First-principles data

r2SCAN run on 2H-WSe2, N–N defect pair (NSe–NSe), 2H polytype, at the measured lattice, charge 0, Cs symmetry, atom: the other of the defect's two N, with 3 W as neighbours finished: on-site force constant along the stiffest axis (all other atoms fixed) = 17.9 eV/Å², second-largest eigenvalue of the single-atom Hessian (all other atoms frozen) = 16.7 eV/Å², on-site force constant along the softest direction (all other atoms fixed) = 14.7 eV/Å²
r2SCAN run on wurtzite GaN, B–N defect pair (B_Ga–N_i), charge +3, Cs symmetry, atom: the defect's N, with 2 N and 1 B as neighbours finished: on-site force constant along the stiffest axis (all other atoms fixed) = 61.5 eV/Å², second-largest eigenvalue of the single-atom Hessian (all other atoms frozen) = 44.6 eV/Å², on-site force constant along the softest direction (all other atoms fixed) = 21.5 eV/Å²
r2SCAN run on zinc-blende GaAs in F-43m, Cu on Ga's site next to interstitial H, charge -1, C3v symmetry, atom: the defect's H, with 1 As and 1 Cu as neighbours finished: on-site force constant along the stiffest axis (all other atoms fixed) = 14.8 eV/Å², second-largest eigenvalue of the single-atom Hessian (all other atoms frozen) = 0.55 eV/Å², on-site force constant along the softest direction (all other atoms fixed) = 0.55 eV/Å², harmonic zero-point energy difference (H minus D) = 50 meV